First-principles data

Within PBE0-D3(BJ), the gas-phase reaction As(OiPr)3 → AsH(OiPr)2 + Me2CO (remark: not checked against measurements) is found to have a reaction enthalpy at 298 K of 95.4 kJ mol⁻¹ and a ΔS_rxn at 298 K and 1 bar of 191 J/(mol K).